compound; symmetry; system; functional; result
As2OSr4; I4/mmm; holes; r²SCAN + SOC; "S at carrier concentration 1e+18 cm⁻³ and T = 900 K 700 uV/K; S at carrier concentration 1e+19 cm⁻³ and T = 900 K 503 uV/K; S at carrier concentration 1e+20 cm⁻³ and T = 900 K 308 uV/K; S at carrier concentration 1e+21 cm⁻³ and T = 900 K 139 uV/K"
chromium dinitride; P-6m2; n-type conduction; HSE06 + SOC; "S at carrier concentration 1e+18 cm⁻³ and T = 900 K 21 uV/K; S at carrier concentration 1e+19 cm⁻³ and T = 900 K -253 uV/K; S at carrier concentration 1e+20 cm⁻³ and T = 900 K -274 uV/K; S at carrier concentration 1e+21 cm⁻³ and T = 900 K -123 uV/K"
bismuth magnesium telluride Bi2MgTe4; R-3m; n-type conduction; HSE06 + SOC; "S at carrier concentration 1e+18 cm⁻³ and T = 900 K -95 uV/K; S at carrier concentration 1e+19 cm⁻³ and T = 900 K -157 uV/K; S at carrier concentration 1e+20 cm⁻³ and T = 900 K -138 uV/K"
niobium oxide phosphate; P4/n; n-type conduction; HSE06 + SOC; "S at carrier concentration 1e+18 cm⁻³ and T = 900 K -842 uV/K; S at carrier concentration 1e+19 cm⁻³ and T = 900 K -643 uV/K; S at carrier concentration 1e+20 cm⁻³ and T = 900 K -445 uV/K; S at carrier concentration 1e+21 cm⁻³ and T = 900 K -251 uV/K"